First-principles data

formula, space group, functional, remark, ΔH_mix relative to TiCu4Al (Cmmm) and TiAg4Al (Cmmm) [meV per atom]
TiCu3AgAl, No. 38, LAK, doubtful: it includes the strain energy of another functional's geometry, 57.83